Simulation summary

We ran HSE06 on LaCu₃S₃ (R3̄) and found that its birefringence at 193 nm on HSE06's bands is 0.054 and its refractive index at 193 nm on HSE06's bands is 2.13.

When Ga₂SnTe (I4̄2d) is calculated with HSE06, the birefringence at 193 nm on HSE06's bands is 0.155 and the refractive index at 193 nm on HSE06's bands is 1.11.

We ran HSE06 on KSc₂F₇ (Cmmm) and found that its birefringence at 193 nm on HSE06's bands is 0.036 and its refractive index at 193 nm on HSE06's bands is 1.57.

When TlMoF4 (C2/c) is calculated with HSE06, the birefringence at 193 nm on HSE06's bands is 0.389 and the refractive index at 193 nm on HSE06's bands is 2.01.

When TiSnO₄ (Cmmm) is calculated with HSE06, the birefringence at 193 nm on HSE06's bands is 0.227 and the refractive index at 193 nm on HSE06's bands is 2.16.

When GaMoF6 (R-3) is calculated with HSE06, the birefringence at 193 nm on HSE06's bands is 0.002 and the refractive index at 193 nm on HSE06's bands is 1.63.

We ran HSE06 on SrLaFeO4 (I4mm) and found that its birefringence at 193 nm on HSE06's bands is 0.153 and its refractive index at 193 nm on HSE06's bands is 2.18.

When double perovskite Ba₂MnMoO₆ is calculated with HSE06, the birefringence at 193 nm on HSE06's bands is 0.022 and the refractive index at 193 nm on HSE06's bands is 1.87.

When spinel ZnFe2O4 (Fd-3m) is calculated with HSE06, the birefringence at 193 nm on HSE06's bands is 0.000 and the refractive index at 193 nm on HSE06's bands is 2.33.

When Rb2KScF6 (I4/m) is calculated with HSE06, the birefringence at 193 nm on HSE06's bands is 0.002 and the refractive index at 193 nm on HSE06's bands is 1.50.

We ran HSE06 on magnesium zirconium trioxide (R3c) and found that its birefringence at 193 nm on HSE06's bands is 0.112 and its refractive index at 193 nm on HSE06's bands is 2.57.

We ran HSE06 on sodium cuprate(III) (C2/m) and found that its birefringence at 193 nm on HSE06's bands is 1.052.